compound & space group & system & theory & remark & result & observed \\
\hline
ScCaRaPO6 & #216 & cell parameters taken from RaCaScSbO6 & DFT-HSE06 & doubtful & harmonic mean of the directional hole effective masses 1.526 mₑ & - \\
alpha-SnSe & - & under +2.4% shear between [100] and [010] & r2SCAN+rVV10 & - & harmonic mean of the directional hole effective masses 0.317 mₑ; median of the optical transition energies 3.126 eV; strain energy 0.807 meV atom⁻¹; shear stress 0.394 GPa & unstrained SnSe (orthorhombic, distorted NaCl, Pnma): hole mass = 0.15 m_e \\
Mg2Cd5S6Se & #160 & - & AK13 & - & harmonic mean of the directional hole effective masses 0.801 mₑ & - \\
ZrHf3S8 & #166 & - & rev-vdW-DF2 & - & harmonic mean of the directional hole effective masses 0.728 mₑ & - \\
Sn3MgO4 & #107 & - & DFT (LDA) & - & harmonic mean of the directional hole effective masses 0.923 mₑ & - \\
Cd3CaSe2Te2 & #156 & - & DFT-r2SCAN & - & harmonic mean of the directional hole effective masses 0.444 mₑ & - \\
NbTaPb4O9 & #158 & - & DFT-PBEsol & - & harmonic mean of the directional hole effective masses 0.671 mₑ & - \\
Li10SiP2Se12 & P42mc & +1% uniaxial strain along [100], other dimensions held & DFT-HSE06 & doubtful & harmonic mean of the directional hole effective masses 2.882 mₑ & - \\
Cu4SiGeS6 & P1 & - & MS2 & - & harmonic mean of the directional hole effective masses 0.495 mₑ & - \\
BiIrSe & #198 & under uniaxial strain of +1.6% in the [111] direction & MS1 & - & harmonic mean of the directional hole effective masses 0.338 mₑ & - \\
Ge2SnS3 & Pmmn & - & LAK & doubtful & harmonic mean of the directional hole effective masses 0.178 mₑ & - \\
C32H22Br2O2 & #2 & - & TASK & doubtful & harmonic mean of the directional hole effective masses 1.601 mₑ & - \\
Na2FeC5N6H4O3 & #58 & (001) biaxial strain, ε = -1% & DFT-r2SCAN & doubtful & harmonic mean of the directional hole effective masses 5.734 mₑ & - \\
15R-ZnS & #160 & (0001) plane strained biaxially by +4.5%, remaining dimensions unchanged & DFT (LDA) & - & harmonic mean of the directional hole effective masses 0.375 mₑ; strain energy 43.37 meV atom⁻¹; avg. in-plane stress (+ = tension) 7.341 GPa & unstrained ZnS (phase not stated): hole mass = 0.57 m_e (weighted average) \\
TlIBr6 & #2 & - & DFT-PBEsol & - & harmonic mean of the directional hole effective masses 1.108 mₑ & - \\
SnCl3Br & Pmn21 & at 0.5 GPa & rev-vdW-DF2 & - & harmonic mean of the directional hole effective masses 1.766 mₑ & - \\
AgCuSbO3 & #7 & - & DFT-HSE06 & doubtful & harmonic mean of the directional hole effective masses 4.297 mₑ & - \\
TaLaN2O & #69 & under uniaxial strain of +3% in the [100] direction & vdW-DF-cx & doubtful & harmonic mean of the directional hole effective masses 2.462 mₑ & - \\
ZrLiCsF6 & #149 & (0001) biaxial strain, ε = -1.5% & DFT-PBEsol & - & harmonic mean of the directional hole effective masses 2.226 mₑ; strain energy 1.317 meV atom⁻¹; avg. in-plane stress (+ = tension) -0.758 GPa & - \\
LiYO2 & P4/nmm & on the lattice of LiBiO2 & rev-vdW-DF2 & doubtful & harmonic mean of the directional hole effective masses 3.338 mₑ & - \\
AlGaSTeSe & #1 & - & rSCAN & - & harmonic mean of the directional hole effective masses 0.611 mₑ & - \\
BiHgSrNa & #216 & (001) biaxial strain, ε = -4.5% & GLLB-SC & doubtful & harmonic mean of the directional hole effective masses 0.182 mₑ & - \\
BiLu3O6 & #148 & - & DFT-PBEsol & doubtful & harmonic mean of the directional hole effective masses 2.150 mₑ & - \\
corundum-type In2S3 & - & uniaxially strained by +1.5% along [0001], zero transverse strain & DFT-PBEsol & - & harmonic mean of the directional hole effective masses 0.663 mₑ; strain energy 1.602 meV atom⁻¹; uniaxial stress (tension positive) 1.639 GPa & - \\
NaZrPO5 & C2/c & - & DFT-r2SCAN & doubtful & harmonic mean of the directional hole effective masses 0.864 mₑ & - \\
MgCd4Zn2Te7 & Imm2 & +2% uniaxial strain along [100] & DFT-r2SCAN & - & harmonic mean of the directional hole effective masses 0.276 mₑ; strain energy 1.744 meV atom⁻¹; uniaxial stress (tension positive) 0.874 GPa & - \\
Nb2NaKO6 & #8 & - & WC & doubtful & harmonic mean of the directional hole effective masses 1.540 mₑ & - \\
PbTeWO6 & P3 & - & DFT-PBEsol & doubtful: two programs disagree under PBEsol & harmonic mean of the directional hole effective masses 1.148 mₑ & - \\
C6H14P4O4Te2 & #2 & - & DFT (LDA) & doubtful & harmonic mean of the directional hole effective masses 2.114 mₑ & - \\
KZnSbBr2Cl4 & C2 & - & SCAN+rVV10 & doubtful & harmonic mean of the directional hole effective masses 3.283 mₑ & - \\
Ga3Al3S6TeSe2 & #8 & (001) biaxial strain, ε = +1% & DFT-r2SCAN & - & harmonic mean of the directional hole effective masses 0.792 mₑ; strain energy 1.097 meV atom⁻¹; avg. in-plane stress (+ = tension) 0.803 GPa & - \\
Ti2Si3C5 & I-4m2 & - & DFT-PBEsol & doubtful: the gap is so narrow that the bands may be inverted & harmonic mean of the directional hole effective masses 0.676 mₑ & - \\